P-3m1 Sb2Te (0001)/F-43m CuCl (110) contact
functional: r²SCAN+rVV10 with HSE06 band edges
remark: this method failed a lab check: a barrier's change between two metals on one substrate
Ec − EF at the interface: 1.34 eV
EF − Ev at the interface: 1.02 eV